DFT results

gaseous CoCl2(PH3), name: dichloro(phosphine)cobalt; r2SCAN-D4//ωB97X-D3(BJ) (remark: not checked against measurements); vertical IE: 8.76 eV; EA_v: 1.99 eV; adiabatic electron affinity EA_ad: 2.29 eV; anion VDE: 2.55 eV